EuGe2-type BaSi$_{2}$, Sc at the Ba position ($\mathrm{Sc_{Ba}}$), 11.1% Sc
functional: r2SCAN+SOC
electronic DOS in a window of about ±0.4 eV centered on the Fermi energy: 0.272 states/eV per atom

K2CuP (Cmcm), Ni substituting for Cu, 1 in 8
functional: HSE06
computed largest gap near E$_{F}$: 1.936 eV
computed E$_{gap}$ (HOMO-LUMO): 1.936 eV
total spin magnetic moment of the cell: 1 μ_B
maximum site-projected spin moment: 0.940 μ_B

Ba2TiMnSe6, (10-10) film, about 12 Å thick
functional: HISS
remark: not the ground state
magnetization M: 0.30 μB per atom

Ti2CO (I41/amd)
functional: HSE06
electronic DOS in a window of about ±0.4 eV centered on the Fermi energy: 0.278 states/eV per atom

(110) ZrFeRhGa surface (No. 216), 6.5 Å film
functional: PBEsol+DMFT
maximum long-time d-shell magnetic moment in the paramagnetic phase: 1.841 μ_B
largest instantaneous d-electron local moment: 2.343 μ_B
quasiparticle mass enhancement factor m*/m$_{b}$: 2.890

Hf$_{2}$S$_{2}$TeSe (No. 44)
functional: MS1
computed bandgap energy: 0.00 eV

Sc$_{7}$CBr$_{12}$ (No. 146), Se at the Br position ($\mathrm{Se_{Br}}$) (site 3 of 4), 1 in 24
functional: r2SCAN-L
remark: doubtful: it includes the strain energy of another functional's geometry
energy of substitution: 0.51 eV

Mg$_{3}$Y$_{3}$PtSi$_{2}$ (No. 157)
functional: r2SCAN+D3(BJ)-ATM+SOC
electronic DOS in a window of about ±0.4 eV centered on the Fermi energy: 0.334 states/eV per atom

(010) Ga$_{3}$AlSeTe$_{5}$ surface (No. 8), 6.2 Å film
functional: HISS
conduction band minimum below the vacuum level: 3.85 eV

MgCd$_{2}$SSe$_{2}$ (No. 71)
functional: HSE06
formation energy from the elements: -0.86 eV atom⁻¹

RbAuZnS$_{2}$ (No. 12)
functional: evGW0@PBEsol
computed largest gap near E$_{F}$: 2.873 eV
computed E$_{gap}$ (HOMO-LUMO): 2.873 eV

HgTl2SnI4 (C2/m), (010) surface, 9.3 Å film
functional: PBEsol
computed smallest direct gap: 1.829 eV